Simulation summary

Task: estimate the PBEsol result for the point defect Cu_Pd (site 2 of 3) in SrPd12 (Immm, orthorhombic) (1 out of 24) (remark: doubtful: it relaxed to a cell whose proportions differ from the given one's by over 8%).
Answer: DOS near EF (about ±0.4 eV) 1.253 states/eV per atom

Task: estimate the r²SCAN result for a (11-20)-oriented surface of HfZrSbAs (P-6m2, hexagonal) (film 3.9 angstroms in thickness).
Answer: electron work function 4.61 eV

Task: estimate the LDA result for Zr substituting for Ag (5-fold site) in Ag6SiSO8 (I41/amd) (1 in 12) (remark: doubtful: it includes the strain energy of another functional's geometry).
Answer: substitutional energy -4.46 eV

Q: What does PBEsol give for the neutral point defect V_Pt in PtNi4 (I4/m, tetragonal) (simulation box of 30 atoms)?
A: The DOS near EF (about ±0.4 eV) is 1.512 states/eV per atom, the degree of spin polarisation around EF is -56.21 %, the M_tot per cell is 17.2 μB and the maximum local spin moment is 0.732 μB.

Q: What does r²SCAN give for the point defect Ag_Pt in SrCa3Pt (Pm-3m, cubic) (25% Ag-doped)?
A: The DOS near EF (about ±0.4 eV) is 0.717 states/eV per atom.

Q: What does LDA give for the neutral point defect Sb_Ge (6-fold site) in Ge2Sb4STe7 (Cm, monoclinic) (42-atom host supercell, chemical potentials taken from the elemental phases) (remark: doubtful: it includes the strain energy of another functional's geometry)?
A: The defect formation energy is 0.14 eV.

Task: estimate the r²SCAN result for the neutral point defect Co_Al (11-fold site) in TiCoAl5 (P4/mmm, tetragonal) (simulation box of 28 atoms).
Answer: mean outward NN displacement Δr around the defect -0.081 Å and largest displacement magnitude among host-lattice atoms 0.322 Å

Q: What does HSE06 give for a (101)-oriented surface of Ti2TaCo3 (P4/mmm, tetragonal) (film 8.2 angstroms in thickness)?
A: The electron work function is 3.68 eV.

Task: estimate the sX-LDA result for trirutile LiNbWO6.
Answer: calculated Eg 3.68 eV

Task: estimate the LDA result for a (110)-oriented surface of Rh4PtGa5 (P4/mmm, tetragonal) (film 6.2 angstroms in thickness).
Answer: calculated Eg 0.00 eV

Q: What does r²SCAN give for a (100)-oriented surface of AuSn4Sb2 (C2/m, monoclinic) (film 11.9 angstroms in thickness)?
A: The surface energy γ is 0.37 J m-2.

Task: estimate the HSE06 result for Ba2SeTe (R-3m).
Answer: calculated Eg^dir 2.775 eV

Task: estimate the r²SCAN result for Ga substituting for Al (7-fold site) in YPd4Al3 (R-3m) (1 in 12).
Answer: DOS near EF (about ±0.4 eV) 0.386 states/eV per atom

Q: What does PBEsol+DMFT give for a (0001) film of Ni2Sn3 (ca. 12 Å thick, outermost tin exchanged for aluminum)?
A: The largest persistent d-electron local moment in the paramagnet is 0.030 μB, the maximum short-time (τ = 0) d-shell moment is 0.967 μB and the mass enhancement factor is 1.130.

Q: What does PBEsol give for Mo substituting for Al in gamma-TiAl (P4/mmm) (1 in 16)?
A: The DOS near EF (about ±0.4 eV) is 0.867 states/eV per atom.

Q: What does HSE06 give for a (100)-oriented surface of RhCo8 (I4/mmm, tetragonal) (film 7.5 angstroms in thickness)?
A: The DOS near EF (about ±0.2 eV) is 0.281 states/eV per atom, the degree of spin polarisation around EF is -7.16 % and the maximum local spin moment is 2.148 μB.